Calculated properties

r²SCAN run on cubic FeCo3 (Pm-3m, No. 221) finished: net moment = 2.0 μB/atom